[DFT-r2SCAN] bismuth copper sulfide (BiCuS) [P1, no. 1], (01-1) surface: surface energy γ = 0.30 J/m2
[DFT-r2SCAN] intermetallic SrMgPd(001) slab [Pnma, no. 62]: surface energy γ = 0.75 J/m2
[r2SCAN+rVV10] titanium manganese arsenide (TiMnAs) [P-62m, no. 189], (10-11) surface: surface energy γ = 1.91 J/m2
[DFT-r2SCAN] beta-Y2Si2O7(20-1) slab [C2/m, no. 12]: surface energy γ = 1.24 J/m2
[DFT-r2SCAN] aluminum iridium oxide (AlIr2O6) [P42/mnm, no. 136], (103) surface: surface energy γ = 2.04 J/m2
[r2SCAN+rVV10] copper cadmium indium selenide (CuCd2InSe4) [I-42m, no. 121], (102) surface: surface energy γ = 0.53 J/m2
[DFT-r2SCAN] Bi2SiO5 [Cmc21], (310) surface: surface energy γ = 0.68 J/m2
[DFT-r2SCAN] Ba(SCN)2 [C2/c], (11-1) surface: surface energy γ = 0.19 J/m2
[DFT-r2SCAN] CaCu3Mn2Ru2O12(001) slab [C2/m, no. 12]: surface energy γ = 1.48 J/m2
[r2SCAN+rVV10] potassium strontium iodide (K4SrI6) [R-3c, no. 167], (10-11) surface (remark: perhaps lowered by a distortion): surface energy γ = 0.23 J/m2
[r2SCAN+rVV10] Cs2TiS3 [Cmcm], (311) surface: surface energy γ = 0.32 J/m2
[DFT-r2SCAN] SrLa2O4 [Fd-3m], (211) surface (remark: may be polar): surface energy γ = 0.97 J/m2
[r2SCAN+rVV10] SnSi23Se48(11-1) slab [C2, no. 5]: surface energy γ = 0.12 J/m2
[r2SCAN+rVV10] A15 Nb3Sn(321) slab [Pm-3n, no. 223]: surface energy γ = 2.41 J/m2
[r2SCAN+rVV10] Sr2BeO3 [C2/c], (001) surface: surface energy γ = 0.80 J/m2
[DFT-r2SCAN] Ni2ZrAl [Fm-3m], (221) surface, no spin: surface energy γ = 2.07 J/m2
[r2SCAN+rVV10] Zr2Fe3Al [P63/mmc], (10-10) surface: surface energy γ = 2.52 J/m2
[DFT-r2SCAN] strontium zirconium tungsten oxide (Sr8Zr7WO24) [P-1, no. 2], (001) surface: surface energy γ = 1.25 J/m2
[DFT-r2SCAN] B2 YCu(221) slab: surface energy γ = 1.26 J/m2
[r2SCAN+rVV10] GeSbTe3(01-18) slab [R3m, no. 160]: surface energy γ = 0.34 J/m2
[DFT-r2SCAN] Mg5CdS6 [P31m], (21-30) surface: surface energy γ = 0.62 J/m2
[DFT-r2SCAN] Mg4TeSe2S [P-4m2], (113) surface: surface energy γ = 0.60 J/m2
[DFT-r2SCAN] SrBe8Cd7Sn16P32(101) slab [P-4, no. 81]: surface energy γ = 0.77 J/m2
[DFT-r2SCAN] Mg7Zn16GeS24(010) slab [Pm, no. 6]: surface energy γ = 0.43 J/m2